Relaxed structures from a DFT study of interstitial H in amorphous Sn-Zn oxide (Sn:Zn = 1:2)

They can include metastable forms and reference structures, such as a clean host or a free molecule. Learned potentials proposed many of the starting structures, and made any amorphous part.

A periodic cell (HO88Sn22Zn44, charge +1), relaxed in HSE06:
155
Lattice="12.3566 0 0 0 12.3566 0 0 0 12.3566" pbc="T T T"
O 8.234 0.914 0.062
Zn 10.65 5.811 0.261
Zn 6.289 1.08 0.545
O 0.88 1.472 0.511
Zn 2.814 1.785 0.502
O 2.231 7.644 0.458
Zn 11.494 2.378 0.564
O 4.524 9.074 0.552
Zn 6.427 9.591 0.634
O 4.792 2.348 0.694
O 5.765 11.606 0.729
O 7.303 4.351 0.794
O 4.31 5.535 0.89
Zn 11.338 9.1 0.918
Sn 7.709 6.39 0.984
H 10.492 11.529 0.953
Sn 0.61 11.929 1.121
O 2.732 11.907 1.12
O 11.67 7.183 1.235
O 8.116 8.499 1.183
O 0.957 4.429 1.327
O 9.75 2.662 1.476
Zn 1.158 6.348 1.545
O 10.848 12.284 1.473
O 0.471 10.043 1.777
O 9.473 5.841 1.982
Zn 2.132 9.006 1.998
Sn 8.977 0.898 2.06
O 7.11 1.6 2.385
O 2.781 1.967 2.647
Zn 7.216 3.572 2.587
O 8.368 11.432 2.618
O 6.68 6.309 2.656
O 10.442 9.116 2.724
Zn 6.342 11.691 2.668
Zn 4.745 2.265 2.839
Zn 4.854 5.583 2.788
Zn 10.191 3.994 2.878
O 6.417 9.708 2.892
Sn 1.505 3.483 3.001
Sn 8.413 9.377 3
O 12.044 2.512 3.127
Sn 10.741 7.069 3.118
O 1.299 7.6 3.112
O 2.766 5.045 3.183
Sn 2.922 12.104 3.176
O 0.883 12.295 3.166
O 4.822 0.336 3.346
O 3.088 10.072 3.452
O 5.512 3.847 3.622
O 11.483 5.285 3.578
Zn 4.839 9.043 3.649
O 8.535 3.925 4.043
O 4.379 7.186 3.97
Zn 11.948 9.865 3.993
O 9.663 1.213 4.071
Zn 7.798 5.817 4.146
O 8.86 7.471 4.083
Sn 11.778 0.886 4.27
Sn 2.502 6.647 4.328
O 8.636 9.915 4.941
O 11.097 11.447 4.892
O 1.472 3.33 5.044
O 11.304 7.974 4.96
Zn 9.096 11.783 5.083
Zn 12.041 4.599 5.25
O 2.977 12.091 5.261
Zn 4.983 0.477 5.364
O 4.174 2.266 5.617
Sn 8.773 2.58 5.627
O 1.159 5.935 5.582
Sn 5.497 3.841 5.687
O 6.634 5.56 5.705
O 4.791 9.451 5.66
O 0.806 9.903 5.699
O 6.631 11.817 5.65
O 6.822 2.18 5.775
O 10.607 3.358 5.83
Sn 2.828 10.079 5.844
Zn 2.244 1.571 5.887
O 3.895 5.182 5.882
O 2.618 8.019 5.943
Sn 9.488 8.298 5.911
O 0.324 1.025 6.035
Zn 4.546 7.4 6.106
Zn 0.56 7.829 6.234
Zn 6.544 9.975 6.295
Sn 2.199 4.478 6.648
O 8.96 0.643 6.706
O 9.228 6.461 6.808
Zn 11.915 10.963 6.799
O 7.609 8.433 6.863
Zn 11.961 2.431 7.115
O 8.412 3.704 7.332
O 0.202 4.301 7.276
Zn 10.053 4.735 7.308
Sn 7.204 6.532 7.335
O 10.332 9.511 7.293
Sn 6.977 0.394 7.396
O 4.93 0.443 7.723
Zn 4.403 2.253 7.737
O 2.52 2.722 7.652
O 5.625 3.723 7.802
O 5.313 7.083 7.846
O 2.892 10.533 7.803
O 12.298 7.149 7.916
O 7.07 10.842 8.227
O 10.664 2.218 8.444
O 2.341 5.467 8.399
Zn 10.117 0.42 8.471
Zn 8.731 9.845 8.563
O 11.849 11.666 8.599
Zn 11.1 8.3 8.762
Zn 3.463 12.133 8.903
O 7.312 1.395 9.036
Sn 7.31 3.376 8.996
Sn 0.375 5.514 8.963
Zn 3.837 6.472 8.976
O 7.558 5.628 9.078
O 10.676 5.116 9.163
Zn 3.298 9.508 9.285
Zn 2.258 2.798 9.603
O 9.317 8.27 9.598
O 9.524 11.389 9.741
O 0.506 3.62 9.896
Zn 9.286 6.297 9.869
Zn 6.146 10.643 9.92
O 2.395 0.924 9.966
Sn 10.81 3.206 10.143
O 12.277 9.007 10.17
O 3.194 7.971 10.27
O 4.315 10.888 10.315
O 8.815 3.432 10.398
Sn 11.391 10.752 10.372
Zn 6.373 5.827 10.552
Zn 0.664 0.893 10.716
O 6.14 3.759 10.666
O 4.379 5.749 10.703
O 0.642 6.137 10.834
Zn 1.276 7.926 11.044
O 11.213 1.474 11.074
O 7.391 10.103 11.26
Zn 8.511 11.715 11.366
O 2.815 3.363 11.472
Zn 8.868 8.724 11.524
O 0.474 11.444 11.534
Zn 0.99 4.399 11.742
O 9.053 6.624 11.767
Sn 4.627 4.054 11.932
O 11.168 4.113 11.947
O 6.294 7.091 11.981
O 10.288 10.145 12.028
Sn 4.155 7.285 12.111
Zn 8.437 3.072 12.236
Zn 4.091 10.957 12.31

A periodic cell (HO88Sn22Zn44, charge -1), relaxed in r2SCAN:
155
Lattice="12.3566 0 0 0 12.3566 0 0 0 12.3566" pbc="T T T"
O 8.232 0.796 0.044
Zn 3.836 10.806 0.05
H 2.485 9.835 0.143
Zn 10.67 5.851 0.239
O 2.259 7.431 0.414
O 0.806 1.555 0.539
Zn 2.789 1.728 0.519
Zn 6.405 9.534 0.469
Zn 6.291 0.846 0.567
O 4.846 2.192 0.643
Zn 11.442 2.451 0.639
O 7.252 4.314 0.769
O 5.608 11.385 0.799
O 4.383 5.377 0.924
Zn 11.289 9.202 0.918
Sn 7.674 6.354 0.957
O 4.72 8.688 1.014
O 2.681 12.12 1.143
O 11.672 7.24 1.199
O 7.982 8.49 1.203
Sn 0.491 12.022 1.229
O 0.906 4.447 1.313
O 9.654 2.686 1.459
Zn 1.135 6.346 1.585
Zn 2.11 9.113 1.749
O 9.463 5.85 1.948
O 0.366 10.119 1.915
Sn 9.003 0.823 2.043
O 10.99 0.223 2.05
O 7.116 1.555 2.339
O 8.263 11.341 2.433
O 2.83 2.069 2.631
Zn 7.241 3.517 2.565
O 6.648 6.322 2.644
Zn 4.801 2.261 2.738
O 10.387 9.113 2.681
Zn 6.293 11.554 2.728
Zn 4.826 5.553 2.836
Zn 10.202 4.006 2.858
Sn 1.506 3.519 2.994
O 1.325 7.733 3.038
Zn 4.747 8.848 3.048
Sn 8.391 9.36 2.994
Sn 10.736 7.102 3.09
O 0.985 0.016 3.24
O 11.991 2.65 3.163
O 2.713 5.139 3.155
Sn 2.975 12.097 3.18
O 4.873 0.362 3.328
O 3.143 10.075 3.326
O 6.428 9.687 3.462
O 5.512 3.831 3.593
O 11.482 5.327 3.566
Zn 12.034 9.894 3.939
O 8.539 3.939 4.007
O 4.382 7.193 3.991
Sn 11.671 0.856 4.061
O 9.53 1.194 4.139
Zn 7.791 5.812 4.114
O 8.865 7.458 4.089
Sn 2.46 6.75 4.314
O 11.341 8.03 4.931
O 8.7 9.951 4.933
O 11.111 11.426 4.864
O 1.483 3.315 5.045
Zn 12.027 4.6 5.233
Zn 9.173 11.774 5.221
Zn 5.071 0.561 5.325
O 3.042 12.101 5.28
O 4.142 2.253 5.644
Sn 8.738 2.558 5.593
O 1.137 5.94 5.556
Zn 6.606 9.87 5.626
O 6.779 2.187 5.686
Sn 5.482 3.833 5.675
O 6.651 5.532 5.677
O 0.854 9.979 5.692
O 6.641 11.827 5.65
Zn 2.203 1.541 5.84
O 10.586 3.374 5.813
O 4.756 9.451 5.846
O 0.257 0.98 5.946
O 3.903 5.173 5.869
Sn 9.516 8.3 5.916
Sn 2.88 10.102 5.904
O 2.578 8.024 5.973
Zn 4.566 7.491 6.102
Zn 0.549 7.893 6.242
Sn 2.203 4.474 6.63
O 7.558 8.424 6.7
Zn 12.126 11.281 6.696
O 8.937 0.614 6.774
O 9.245 6.45 6.815
Zn 11.936 2.397 7.047
O 8.41 3.671 7.305
O 0.201 4.272 7.262
Zn 10.049 4.717 7.277
Sn 7.201 6.547 7.298
O 10.307 9.5 7.32
Sn 6.95 0.237 7.479
Zn 4.372 2.206 7.737
O 2.49 2.697 7.666
O 4.91 0.402 7.822
O 5.603 3.68 7.8
O 5.301 7.03 7.843
O 12.255 7.129 7.872
O 2.801 10.54 7.895
O 10.691 2.208 8.437
O 2.338 5.487 8.382
O 7.092 10.792 8.351
Zn 10.106 0.416 8.47
Zn 8.722 9.816 8.532
O 11.901 11.73 8.562
Zn 11.11 8.311 8.752
Sn 0.365 5.506 8.94
Sn 7.309 3.321 8.96
O 7.555 5.587 9.037
Zn 3.849 6.451 8.991
Zn 3.431 12.109 8.987
O 7.337 1.344 9.052
O 10.662 5.089 9.14
Zn 3.31 9.486 9.327
O 9.304 8.206 9.539
Zn 2.244 2.75 9.614
O 9.569 11.364 9.712
Zn 9.269 6.25 9.843
O 0.514 3.616 9.916
O 2.336 0.884 10.035
Zn 6.114 10.646 9.963
O 0.036 9.016 10.097
Sn 10.803 3.198 10.15
O 3.307 7.94 10.314
Sn 11.447 10.744 10.314
O 8.801 3.42 10.394
O 4.309 10.86 10.404
Zn 6.324 5.749 10.466
O 6.161 3.684 10.636
O 4.344 5.625 10.706
Zn 0.617 0.933 10.817
O 0.62 6.153 10.809
O 11.143 1.479 11.127
Zn 1.339 7.918 11.056
O 7.416 10.044 11.236
Zn 8.671 11.577 11.426
O 2.807 3.299 11.498
Zn 8.874 8.649 11.458
O 0.357 11.489 11.639
Zn 1 4.416 11.742
O 9.044 6.624 11.747
Sn 4.668 3.922 11.931
O 11.152 4.146 11.944
O 6.301 7.031 11.877
O 10.258 10.043 11.905
Zn 8.382 3.006 12.214
Sn 4.188 7.129 12.18

A periodic cell (HO88Sn22Zn44, charge -1), relaxed in HSE06:
155
Lattice="12.3566 0 0 0 12.3566 0 0 0 12.3566" pbc="T T T"
Zn 3.846 10.827 0.049
O 8.252 0.779 0.07
H 2.488 9.834 0.098
Zn 10.65 5.849 0.258
O 2.268 7.421 0.409
O 0.797 1.548 0.53
Zn 2.78 1.748 0.538
Zn 6.407 9.527 0.485
Zn 6.303 0.85 0.576
O 4.858 2.204 0.636
Zn 11.43 2.446 0.609
O 7.285 4.317 0.777
O 5.62 11.386 0.813
O 4.389 5.362 0.912
Zn 11.284 9.208 0.939
Sn 7.67 6.352 0.971
O 4.722 8.668 1.002
O 2.673 12.126 1.149
O 11.654 7.241 1.217
O 7.977 8.484 1.233
Sn 0.496 12.032 1.232
O 0.893 4.452 1.31
O 9.663 2.678 1.471
Zn 1.123 6.357 1.587
Zn 2.107 9.117 1.729
O 0.363 10.14 1.913
O 9.453 5.861 1.961
O 11 0.238 2.059
Sn 9.011 0.826 2.056
O 7.127 1.537 2.35
O 8.285 11.347 2.464
O 2.813 2.112 2.601
Zn 7.237 3.504 2.568
O 6.644 6.302 2.646
Zn 4.772 2.26 2.746
O 10.379 9.107 2.696
Zn 6.304 11.572 2.74
Zn 4.818 5.539 2.837
Zn 10.199 4.001 2.879
Sn 1.499 3.538 2.985
O 1.316 7.744 3.037
Zn 4.76 8.838 3.04
Sn 8.391 9.367 3.006
O 2.688 5.162 3.144
Sn 10.717 7.104 3.097
O 1.002 0.04 3.231
O 12.001 2.663 3.189
Sn 2.972 12.05 3.174
O 4.843 0.358 3.328
O 3.153 10.057 3.266
O 6.435 9.694 3.462
O 5.511 3.82 3.598
O 11.467 5.343 3.575
Sn 11.683 0.863 4.05
O 8.535 3.929 4.014
O 4.368 7.187 3.99
Zn 12.021 9.886 3.953
O 9.55 1.206 4.148
Zn 7.785 5.809 4.12
O 8.859 7.463 4.092
Sn 2.45 6.768 4.298
O 11.32 8.029 4.934
O 8.708 9.95 4.936
O 11.132 11.444 4.859
O 1.498 3.334 5.03
Zn 12.042 4.596 5.224
Zn 9.197 11.774 5.222
Zn 5.037 0.524 5.336
O 3.029 12.066 5.269
O 1.156 5.943 5.545
O 4.153 2.241 5.63
Sn 8.742 2.559 5.6
Zn 6.592 9.872 5.628
O 6.793 2.193 5.694
Sn 5.491 3.818 5.673
O 6.658 5.509 5.69
O 0.864 9.985 5.707
O 6.629 11.828 5.659
Zn 2.208 1.558 5.817
O 10.573 3.394 5.821
O 4.733 9.458 5.836
O 0.261 0.998 5.93
O 3.916 5.142 5.865
Sn 9.494 8.295 5.916
O 2.569 8.028 5.961
Sn 2.87 10.095 5.951
Zn 4.552 7.492 6.092
Zn 0.539 7.876 6.237
Sn 2.213 4.481 6.618
O 7.534 8.405 6.673
Zn 12.165 11.322 6.689
O 8.932 0.613 6.776
O 9.22 6.457 6.816
Zn 11.931 2.416 7.036
O 0.217 4.28 7.248
O 8.414 3.648 7.32
Zn 10.025 4.728 7.28
Sn 7.184 6.543 7.294
O 10.281 9.473 7.319
Sn 6.953 0.243 7.468
O 2.505 2.713 7.648
Zn 4.381 2.207 7.717
O 4.915 0.401 7.804
O 5.616 3.672 7.793
O 5.293 7.023 7.829
O 12.257 7.12 7.874
O 2.806 10.528 7.919
O 7.111 10.81 8.349
O 10.71 2.202 8.441
O 2.334 5.489 8.366
Zn 10.112 0.415 8.483
Zn 8.736 9.824 8.548
O 11.892 11.71 8.566
Zn 11.111 8.307 8.745
Sn 0.368 5.498 8.924
O 7.308 1.351 9.036
Sn 7.302 3.318 8.958
O 7.543 5.594 9.026
Zn 3.849 6.44 8.996
Zn 3.444 12.116 8.985
O 10.666 5.091 9.135
Zn 3.339 9.502 9.37
O 9.308 8.2 9.546
Zn 2.228 2.754 9.595
O 9.586 11.362 9.735
Zn 9.257 6.247 9.844
O 0.505 3.623 9.905
O 2.314 0.891 9.997
Zn 6.147 10.667 9.968
Sn 10.8 3.21 10.137
O 0.03 9.019 10.097
O 3.325 7.934 10.323
Sn 11.45 10.734 10.317
O 8.798 3.412 10.381
O 4.336 10.883 10.401
Zn 6.336 5.735 10.485
O 6.154 3.684 10.635
O 4.351 5.623 10.712
Zn 0.61 0.929 10.817
O 0.633 6.147 10.781
Zn 1.354 7.905 11.039
O 11.14 1.505 11.115
O 7.42 10.04 11.251
O 2.811 3.296 11.49
Zn 8.872 8.638 11.458
Zn 8.706 11.548 11.468
O 0.323 11.499 11.648
Zn 0.994 4.422 11.732
O 9.028 6.618 11.757
Sn 4.658 3.916 11.92
O 11.136 4.154 11.928
O 6.3 7.01 11.898
O 10.262 10.031 11.906
Zn 8.41 3.017 12.217
Sn 4.191 7.114 12.183

A periodic cell (HO88Sn22Zn44, charge -1), relaxed in r2SCAN:
155
Lattice="12.3566 0 0 0 12.3566 0 0 0 12.3566" pbc="T T T"
Zn 4.088 10.974 0.023
Zn 10.747 5.812 0.235
O 2.35 7.636 0.371
O 0.867 1.475 0.491
Zn 2.813 1.732 0.525
Zn 6.305 1.109 0.553
Zn 11.503 2.376 0.628
O 4.797 2.341 0.698
O 4.58 9.071 0.749
Zn 6.463 9.647 0.7
O 5.793 11.628 0.747
O 7.312 4.285 0.824
O 4.372 5.562 0.899
Zn 11.355 9.143 0.872
Sn 7.768 6.317 0.978
O 2.731 11.969 1.113
O 11.735 7.201 1.187
O 8.123 8.46 1.167
Sn 0.536 11.943 1.183
O 0.969 4.479 1.304
O 9.726 2.669 1.44
Zn 1.244 6.389 1.454
O 0.496 10.029 1.776
Zn 2.21 9.024 1.883
O 11.05 0.206 2.001
Sn 9.066 0.823 1.987
O 9.553 5.808 1.969
O 7.179 1.517 2.377
O 8.396 11.369 2.46
O 2.757 2.017 2.64
Zn 7.243 3.478 2.606
O 6.719 6.338 2.653
O 10.492 9.114 2.692
Zn 6.404 11.739 2.672
Zn 4.691 2.311 2.799
Zn 4.892 5.609 2.783
Zn 10.247 3.985 2.862
O 6.449 9.746 2.929
Sn 1.489 3.544 3.013
O 1.302 7.646 3.042
Sn 8.455 9.37 2.957
O 12.018 2.611 3.127
Sn 10.835 7.081 3.087
O 2.772 5.089 3.17
Sn 2.98 12.065 3.194
O 0.984 12.271 3.218
O 4.862 0.389 3.336
O 3.131 10.053 3.333
O 5.504 3.853 3.565
O 11.555 5.291 3.582
Zn 4.828 9.055 3.561
Sn 11.688 0.82 4.036
O 8.585 3.915 3.998
O 4.388 7.198 3.952
O 8.928 7.444 4.049
Zn 11.994 9.857 4.011
O 9.566 1.184 4.138
Zn 7.866 5.787 4.093
Sn 2.476 6.701 4.304
O 8.637 9.931 4.896
O 11.09 11.416 4.88
O 11.36 8.021 4.963
O 1.473 3.347 5.069
Zn 9.114 11.761 5.186
Zn 5.114 0.577 5.326
Zn 12.024 4.622 5.286
O 3.046 12.07 5.3
O 4.132 2.248 5.624
O 6.768 2.192 5.588
Sn 8.732 2.542 5.59
O 6.7 5.474 5.628
O 1.148 5.968 5.586
O 4.776 9.44 5.617
Sn 5.485 3.822 5.65
Zn 2.213 1.559 5.82
O 10.585 3.364 5.83
O 3.907 5.173 5.845
O 0.834 9.979 5.776
O 6.609 11.781 5.754
O 0.273 0.975 5.929
O 2.61 8.03 5.944
Sn 9.486 8.3 5.869
Zn 4.578 7.398 6.028
Sn 2.867 10.098 6.014
Zn 6.524 9.9 6.25
Zn 0.577 7.891 6.277
Sn 2.214 4.523 6.668
O 7.561 8.338 6.687
Zn 12.077 11.318 6.712
O 8.85 0.595 6.775
O 9.282 6.426 6.802
Zn 11.967 2.408 7.031
O 8.385 3.643 7.322
O 0.207 4.31 7.288
Zn 10.048 4.668 7.318
Sn 7.245 6.452 7.267
O 10.159 9.517 7.312
Sn 6.889 0.169 7.611
Zn 4.344 2.208 7.738
O 2.49 2.75 7.669
O 5.349 6.951 7.698
O 4.882 0.417 7.844
O 5.616 3.641 7.779
O 12.236 7.199 7.923
O 2.89 10.402 7.98
O 6.859 10.601 8.313
Zn 10.006 0.484 8.415
O 10.69 2.251 8.407
O 2.363 5.628 8.383
Zn 10.83 8.196 8.648
Zn 8.601 9.798 8.586
O 11.746 11.785 8.567
Sn 7.281 3.32 8.999
Sn 0.379 5.564 8.963
O 7.526 5.552 9.045
Zn 3.912 6.658 8.967
Zn 3.462 12.006 9.022
O 7.349 1.317 9.138
O 10.675 5.106 9.163
H 0.503 9.372 9.306
O 9.119 8.153 9.549
Zn 2.253 2.767 9.617
Zn 2.996 9.372 9.707
O 9.334 11.446 9.688
O 0.535 3.664 9.9
Zn 9.22 6.176 9.903
O 12.091 9.178 9.874
O 2.36 0.899 9.96
Zn 5.809 9.862 9.966
Sn 10.835 3.183 10.143
O 4.64 8.217 10.149
O 8.821 3.43 10.386
Zn 6.249 5.839 10.423
Sn 11.195 10.948 10.374
O 4.172 10.866 10.462
O 6.1 3.757 10.646
O 4.244 5.73 10.698
Zn 0.681 0.876 10.773
O 0.607 6.218 10.854
Zn 1.502 7.908 10.892
O 11.191 1.413 11.063
O 7.294 10 11.239
Zn 8.131 11.738 11.218
O 2.788 3.322 11.496
Zn 8.805 8.659 11.501
O 0.348 11.429 11.577
Zn 1.009 4.415 11.734
O 9.127 6.569 11.772
Sn 4.597 4.064 11.939
O 11.205 4.08 11.948
O 10.285 9.936 11.877
O 6.403 6.976 11.952
Sn 4.342 7.35 12.088
Zn 8.435 3.042 12.22
O 8.227 0.911 12.34

A periodic cell (HO88Sn22Zn44, charge -1), relaxed in HSE06:
155
Lattice="12.3566 0 0 0 12.3566 0 0 0 12.3566" pbc="T T T"
O 8.251 0.903 0.008
Zn 4.106 10.971 0.037
Zn 10.737 5.815 0.245
O 2.39 7.576 0.377
O 0.859 1.477 0.474
Zn 2.807 1.738 0.527
Zn 6.319 1.109 0.559
Zn 11.487 2.368 0.573
O 4.81 2.348 0.689
O 4.593 9.055 0.735
Zn 6.474 9.622 0.724
O 5.815 11.624 0.741
O 7.355 4.278 0.828
O 4.407 5.537 0.887
Zn 11.357 9.149 0.869
Sn 7.775 6.301 0.994
Sn 0.548 11.955 1.141
O 2.749 12.005 1.102
O 11.719 7.2 1.199
O 8.149 8.443 1.2
O 0.956 4.467 1.303
O 9.747 2.658 1.454
Zn 1.232 6.382 1.465
O 0.573 10.033 1.541
Zn 2.207 9.017 1.849
O 11.063 0.209 2.007
Sn 9.08 0.826 2.003
O 9.554 5.815 1.982
O 7.194 1.502 2.385
O 8.419 11.366 2.439
O 2.744 2.037 2.632
Zn 7.243 3.469 2.609
O 6.723 6.309 2.655
O 10.539 9.126 2.727
Zn 6.415 11.736 2.657
Zn 4.678 2.299 2.792
Zn 4.888 5.599 2.785
Zn 10.252 3.985 2.875
O 6.475 9.744 2.937
Sn 1.491 3.552 3.006
O 1.283 7.665 3.035
Sn 8.482 9.384 2.958
O 2.74 5.12 3.15
Sn 10.829 7.085 3.087
O 12.036 2.619 3.17
Sn 2.975 12.035 3.176
O 0.985 12.244 3.184
O 4.845 0.373 3.326
O 3.148 10.045 3.278
O 5.497 3.838 3.565
O 11.551 5.313 3.588
Zn 4.839 9.063 3.571
O 4.37 7.199 3.948
Sn 11.707 0.816 4.011
O 8.586 3.91 4.002
O 8.935 7.452 4.039
O 9.585 1.19 4.147
Zn 7.87 5.787 4.101
Zn 11.858 9.817 4.216
Sn 2.457 6.729 4.277
O 8.703 9.937 4.874
O 11.1 11.469 4.933
O 11.328 7.996 5.007
O 1.499 3.375 5.055
Zn 9.123 11.771 5.223
Zn 5.124 0.56 5.308
Zn 12.047 4.617 5.274
O 3.031 12.044 5.274
O 4.153 2.229 5.615
O 6.783 2.198 5.572
Sn 8.737 2.547 5.59
Sn 5.495 3.808 5.642
O 6.704 5.453 5.636
O 1.172 5.976 5.575
O 4.742 9.448 5.618
Zn 2.234 1.584 5.794
O 10.575 3.39 5.834
O 3.924 5.15 5.839
O 0.826 9.995 5.839
O 6.604 11.77 5.79
O 0.299 1.004 5.911
O 2.59 8.049 5.915
Sn 9.434 8.287 5.873
Zn 4.548 7.386 6.014
Sn 2.854 10.104 6.031
Zn 0.583 7.868 6.304
Zn 6.448 9.903 6.34
O 7.5 8.315 6.617
Sn 2.227 4.541 6.658
Zn 12.156 11.424 6.74
O 8.836 0.605 6.793
O 9.237 6.435 6.808
Zn 11.965 2.435 7.016
O 8.387 3.625 7.326
O 0.228 4.325 7.274
Zn 10.024 4.682 7.314
Sn 7.209 6.451 7.261
O 10.091 9.482 7.32
Sn 6.889 0.172 7.627
Zn 4.356 2.21 7.72
O 2.516 2.784 7.652
O 5.326 6.953 7.687
O 5.634 3.634 7.764
O 4.898 0.425 7.86
O 12.226 7.183 7.934
O 2.91 10.413 7.976
O 6.854 10.604 8.327
Zn 9.989 0.509 8.448
O 10.707 2.261 8.405
O 2.357 5.641 8.367
Zn 10.808 8.184 8.63
Zn 8.595 9.803 8.624
O 11.726 11.799 8.586
Sn 7.278 3.326 8.991
Sn 0.385 5.558 8.955
O 7.505 5.556 9.029
Zn 3.906 6.665 8.983
Zn 3.471 12.014 9.034
O 7.346 1.335 9.125
O 10.675 5.118 9.15
H 0.498 9.308 9.374
Zn 2.252 2.786 9.598
O 9.101 8.137 9.556
Zn 2.99 9.377 9.713
O 9.333 11.447 9.708
O 2.326 0.917 9.902
O 0.528 3.67 9.884
Zn 9.198 6.165 9.906
O 12.038 9.158 9.876
Zn 5.802 9.858 10.006
Sn 10.827 3.218 10.121
O 4.656 8.206 10.171
O 8.815 3.447 10.371
Zn 6.258 5.829 10.442
Sn 11.18 10.918 10.361
O 4.167 10.869 10.471
O 6.093 3.755 10.639
Zn 0.643 0.892 10.713
O 4.255 5.724 10.703
O 0.614 6.196 10.84
Zn 1.537 7.867 10.907
O 11.17 1.472 11.047
O 7.299 9.98 11.261
Zn 8.177 11.693 11.288
O 2.797 3.319 11.488
Zn 8.805 8.635 11.51
O 0.295 11.489 11.529
Zn 1.004 4.408 11.727
O 9.113 6.556 11.78
Sn 4.596 4.054 11.928
O 11.191 4.097 11.928
O 10.261 9.947 11.878
O 6.415 6.961 11.976
Sn 4.362 7.333 12.091
Zn 8.472 3.037 12.218

A periodic cell (HO88Sn22Zn44, charge -1), relaxed in r2SCAN:
155
Lattice="12.3566 0 0 0 12.3566 0 0 0 12.3566" pbc="T T T"
O 8.323 0.849 0.034
Zn 10.696 5.86 0.254
Zn 2.766 1.642 0.402
Zn 6.376 1.027 0.504
Zn 11.5 2.41 0.517
O 2.381 7.52 0.595
O 4.598 9.047 0.595
O 0.845 1.539 0.676
O 4.806 2.228 0.683
Zn 6.473 9.613 0.656
O 7.328 4.326 0.799
O 5.795 11.582 0.75
O 4.388 5.434 0.922
Zn 11.261 9.184 0.897
Sn 7.756 6.357 1.021
Sn 0.459 11.975 1.049
O 2.738 11.979 1.009
O 11.699 7.233 1.201
O 8.15 8.459 1.202
O 0.952 4.433 1.304
O 0.584 10.014 1.319
O 9.754 2.703 1.434
Zn 1.167 6.328 1.579
O 11.008 0.168 2.008
Sn 9.06 0.864 2.022
O 9.536 5.845 1.988
Zn 2.093 9.018 1.968
O 7.157 1.572 2.347
O 8.376 11.399 2.536
Zn 7.236 3.53 2.583
O 2.791 1.955 2.707
O 6.679 6.311 2.68
Zn 6.386 11.696 2.681
Zn 4.761 2.239 2.759
Zn 4.843 5.573 2.825
O 10.546 9.169 2.781
Zn 10.243 4.005 2.851
O 6.437 9.702 2.905
Sn 1.503 3.478 2.984
Sn 8.453 9.388 2.982
Sn 10.845 7.109 3.12
O 1.164 7.669 3.143
O 0.932 12.127 3.145
Sn 2.936 12.087 3.098
O 12.021 2.621 3.205
O 2.696 5.12 3.159
O 4.847 0.328 3.317
O 3.105 10.052 3.342
O 5.495 3.817 3.59
O 11.555 5.308 3.561
Zn 4.823 9.037 3.569
Sn 11.704 0.79 3.981
O 8.559 3.94 4.008
O 4.334 7.193 3.955
O 9.573 1.223 4.112
Zn 7.837 5.816 4.141
O 8.919 7.462 4.055
Sn 2.426 6.716 4.33
Zn 11.817 9.819 4.303
O 8.635 9.94 4.917
O 11.069 11.483 4.963
O 1.49 3.384 5.06
O 11.317 7.978 5.062
Zn 12.055 4.616 5.246
Zn 9.097 11.788 5.158
O 3.007 12.089 5.234
Zn 4.984 0.492 5.321
O 4.142 2.248 5.632
Sn 8.769 2.571 5.587
O 1.125 5.997 5.64
O 4.779 9.444 5.601
O 6.611 11.813 5.628
O 6.798 2.17 5.734
Sn 5.481 3.819 5.67
O 6.651 5.505 5.671
Zn 2.224 1.596 5.789
O 10.598 3.415 5.814
O 0.814 10.013 5.835
O 0.309 1.016 5.886
O 3.896 5.184 5.87
Sn 9.419 8.286 5.915
Sn 2.859 10.117 5.907
O 2.59 8.059 5.955
Zn 4.543 7.414 6.084
Zn 6.522 9.965 6.243
Zn 0.569 7.911 6.361
O 8.934 0.654 6.731
Sn 2.196 4.513 6.677
O 7.475 8.339 6.655
Zn 12.193 11.491 6.747
O 9.216 6.434 6.823
Zn 11.948 2.426 6.997
O 8.407 3.686 7.31
O 0.187 4.341 7.295
Zn 10.062 4.715 7.291
Sn 7.185 6.482 7.327
O 10.152 9.525 7.284
Sn 6.952 0.367 7.401
Zn 4.337 2.25 7.749
O 2.472 2.735 7.676
O 4.924 0.463 7.754
O 5.602 3.69 7.806
O 5.3 7.028 7.804
O 2.98 10.508 7.857
O 12.321 7.341 8.089
O 6.981 10.794 8.195
O 10.702 2.281 8.398
O 2.349 5.58 8.389
Zn 10.007 0.521 8.548
Zn 8.675 9.908 8.586
O 11.897 11.936 8.595
Zn 10.926 8.406 8.747
Zn 3.48 12.116 8.92
O 7.392 1.351 9.04
Sn 7.309 3.333 8.982
Sn 0.392 5.602 8.978
Zn 3.926 6.444 9.024
O 10.688 5.175 9.137
O 7.512 5.539 9.073
O 9.062 8.155 9.479
Zn 3.175 9.564 9.505
Zn 2.19 2.709 9.637
O 9.483 11.417 9.689
O 2.267 0.83 9.913
O 0.545 3.72 9.897
Zn 9.234 6.236 9.853
Zn 6.144 10.634 9.952
Sn 10.833 3.284 10.114
Zn 0.368 0.684 10.156
Sn 11.347 10.443 10.161
O 3.511 7.884 10.329
O 8.831 3.476 10.382
O 4.344 10.966 10.376
O 1.457 9.617 10.502
Zn 6.413 5.685 10.612
O 6.193 3.599 10.713
O 4.429 5.589 10.721
O 0.667 6.224 10.875
O 11.213 1.573 11.035
H 1.3 10.361 11.116
Zn 1.541 7.851 11.18
O 7.382 10.057 11.263
Zn 8.79 8.619 11.445
O 2.803 3.261 11.479
Zn 8.709 11.545 11.487
O 0.106 11.565 11.451
Zn 1.002 4.4 11.745
O 9.068 6.584 11.753
Sn 4.636 3.939 11.946
O 11.197 4.181 11.927
O 10.15 10.007 11.939
O 6.368 7.025 11.971
Zn 8.462 3.046 12.213
Sn 4.288 7.218 12.161
Zn 4.111 10.935 12.348
